DFT results

Calculations on a free-standing (001) slab of polar orthorhombic (Pca21) HfO<sub>2</sub> with 6 cation layers (P ∥ c, 1×2 supercell of area 52 Å², 2 OH⁻/H⁺ adsorbate pairs on the +/− polar faces, 2 Sm on Hf sites plus 1 V_O, dopants in the first cation layer at the − face) with r2SCAN+rVV10 (remark: not checked against measurements; sensitive to the arrangement of H; the k-mesh can miss a band edge; 4f levels left out) yield an ionisation energy E<sub>I</sub> on the P+ side of 6.69 eV, an ionisation energy I of the surface with negative bound charge of 5.35 eV, an electron affinity (EA) on the face with positive polarisation charge of 2.38 eV, a P− surface electron affinity of 1.04 eV and a calculated energy gap (counting any surface states) of 4.31 eV.